Calculations on RbBiTe2 (R-3m) with PET-OMAD-S (machine-learned potential) yield a lowest optical phonon frequency at Γ (imaginary shown as negative) of 56.68 1/cm.